Simulation summary

Q: What does TPSSh give for Sc₂AgAuSn₂S₈ (space group No. 44)?
A: The theoretical band gap is 0.68 eV.

Q: What does HSE give for a (112̄0)-oriented surface of SrZn₂ (space group No. 191) (11.1 Å thick)?
A: The theoretical band gap is 0.00 eV.

Task: estimate the HSE12+SOC result for SrPt₃Ga₂ (space group No. 191).
Answer: theoretical band gap 0.00 eV

Q: What does vdW-DF3-opt1 give for CaMg₄Ge₃ (space group No. 123)?
A: The theoretical band gap is 0.00 eV.

Q: What does HSE give for the (110) surface of CuInSn (space group F-43m) (8.9 Å film)?
A: The theoretical band gap is 0.00 eV.

Task: estimate the GGA-PBEsol result for a (100)-oriented surface of BaVNiAs₂ (space group No. 119) (4.0 Å thick).
Answer: theoretical band gap 0.30 eV

Q: What does HSEsol give for a (001)-oriented surface of Ag₄Si (space group No. 114) (8.6 Å thick)?
A: The theoretical band gap is 0.00 eV.

Task: estimate the GAM result for a (112̄0)-oriented surface of MgSc₂N (space group No. 194) (4.8 Å thick).
Answer: theoretical band gap 0.00 eV

Task: estimate the optB88-vdW result for Ni₆SnTe₂ (space group No. 107).
Answer: theoretical band gap 0.00 eV

Q: What does HSE give for the (001) surface of VB (space group Pnma) (8.5 Å film)?
A: The theoretical band gap is 0.00 eV.
Experiment gives bulk VB (Cmcm) a band gap of 0 eV (metallic, no gap).

Q: What does r²SCAN give for TaTiCo₆ (space group No. 65) (remark: doubtful)?
A: The theoretical band gap is 0.00 eV.

Q: What does HSE give for a (100)-oriented surface of Cu₂Ge₃O₈ (space group No. 12) (4.8 Å thick) (remark: not the ground state)?
A: The theoretical band gap is 2.75 eV.